Calculated properties

CSe₂ (Cmce, #64) by optB88-vdW (remark: doubtful: it relaxed to a cell whose proportions differ from the given one's by over 8%) => relative energy vs. the P42/mnm polymorph -25.25 meV per atom
CO₂ (Fm3̄m, #225) by DFT-HSE06 (remark: doubtful: it includes the strain energy of another functional's geometry) => relative energy vs. the P42/mnm polymorph 4284 meV per atom